When the band of the rock of CH3 bonded to N (the 2nd highest in wavenumber of 3 such; one mode per cell) at the reacting site before the step O-H* + (O)2Hf(C5H5)(NMe2)* → (O)3Hf(C5H5)* + HNMe2 (earlier: HfCp(NMe2)3 binds at O-H and loses NMe2 as HNMe2, then the grafted group loses NMe2 as HNMe2 to another O-H) on amorphous SiO₂ with 4.1 OH/nm² (lateral cell size 1.5 nm²) is calculated with rev-vdW-DF2 (remark: not checked against measurements; one small patch, and a learned potential made the glass), the absolute IR intensity A per cell (E-field perpendicular to the surface) is 1.9 km/mol.